Within HSE, VCsAsPS₇ (P1, No. 1) is found to have a density of 2.803 g/cc, a ⟨d_NN⟩ of 2.257 Å, a lattice parameter a of 6.525 Å, a lattice constant b of 6.645 Å, a unit cell dimension c of 7.127 Å and a P–neighbour distance averaged over the 4 closest atoms of 2.039 Å.
Within HSE, Bi₃Cs₃S₃Te₂Se (Cm, No. 8) is found to have a density of 5.825 g/cc, a ⟨d_NN⟩ of 3.014 Å, a lattice parameter a of 7.544 Å, a lattice constant b of 13.08 Å, a unit cell dimension c of 8.794 Å and a lattice angle β of the conventional cell of 106.9 deg.